Simulation summary

* CoBr2Cl (Cmcm): hybrid DFT (HSE06) (remark: doubtful: it includes the strain energy of another functional's geometry) enthalpy of mixing ΔH_mix from the P63/mcm end members CoCl3 and CoBr3 -0.986 meV atom⁻¹